r2SCAN meta-GGA gives a 2D slab of TiZr2S6 an electron affinity of 5.62 eV.
MS1 predicts that CdSiP2 (I-42d) has an energy of formation of -0.22 eV/atom. Experiment gives CdSiP2 (I-42d) a formation enthalpy of -108.8 kJ/mol.
TM gives a film, in (010) orientation, of AuHfN (about 10 Å thick, orientation given in the ordered crystal's axes, with silver in place of the outermost gold) a work function of 3.62 eV.
DFT (PBEsol) gives a 2D slab of Hf4S4TeSe3 (remark: doubtful: the reference from which the result counts may be unsound) an energy of mixing from HfSTe and HfSSe as such sheets of 1.556 meV/atom.
HSE06 hybrid DFT predicts that the (010) surface plane of monoclinic GaIn4PSb4 (#8) (4.5 Å thick layer) has a calculated band gap of 1.74 eV.
rMS-RPBEl predicts that a Zn dopant on an Al site (Zn_Al) in tetragonal Al4CuRu3 (#123) (with 12.5% zinc) has a density of states within about 0.4 eV of the Fermi level of 0.473 states/eV per atom.
DFT (PBEsol) gives the (101) surface of scheelite-type LuVO4 (I41/a) (9.0 Å film) an electron affinity of 3.31 eV.
r2SCAN meta-GGA gives a Si dopant on a Ge site (Si_Ge) (site 2 of 2) in monoclinic HfGe3O8 (#12) (substitution level 1/9) a lattice constant a of 8.907 Å, a lattice constant b of 5.947 Å, a lattice constant c of 4.508 Å, a mean distance from the doped site to its 6 nearest neighbours of 1.815 Å and a change in volume per atom of -1.461 %.
r2SCAN meta-GGA gives the (110) surface plane of tetragonal Cu5Ag (#123) (3.7 Å thick layer) a mean distance to the nearest neighbour of 2.454 Å, a distance between the film's outermost nuclei of 2.146 Å and a shortest distance between two atoms of 2.401 Å.
DFT (PBEsol) gives Mo substituting for Fe (site 1 of 2) in MnFe4Ni15 (P4/mmm) (12.5% Mo) a density of states within about 0.4 eV of the Fermi level of 0.889 states/eV per atom, a spin polarisation near the Fermi level of -32.19 %, a net spin moment of the cell of 43 μB and a largest spin moment on one atom of 3.269 μB.
r2SCAN meta-GGA predicts that Rh substituting for Si (site 5 of 5) in SiC (P3m1) (1 in 20) has a lattice constant a of 3.090 Å, a lattice constant c of 12.65 Å, a mean distance from the doped site to its 4 nearest neighbours of 2.006 Å and a change in volume per atom of 1.283 %.
DFT-LDA gives the (10-10) surface plane of trigonal MgSr2S3 (#164) (7.0 Å thick layer) an ionization energy of 4.70 eV.
HSE06 hybrid DFT gives a S dopant on a F site (S_F) in cubic K4H3F (#221) (substitution level 1/4) (remark: doubtful: the run may have ended in a false, metastable or unconverged electronic or spin state) a calculated widest gap near the Fermi level of 4.145 eV, a calculated gap between filled and empty levels of 0.000 eV and a largest spin moment on one atom of 0.383 μB.
DFT (PBEsol) predicts that Ti5Sn3 (P63/mcm) has a density of states within about 0.4 eV of the Fermi level of 0.925 states/eV per atom.
AM05 gives SrCu2O3 (Cmmm) a density of states within about 0.4 eV of the Fermi level of 0.306 states/eV per atom.
r2SCAN meta-GGA predicts that a film, in (101) orientation, of GaPtSi (about 10 Å thick, orientation given in the ordered crystal's axes, with aluminum in place of the outermost gallium) has a work function of 4.68 eV.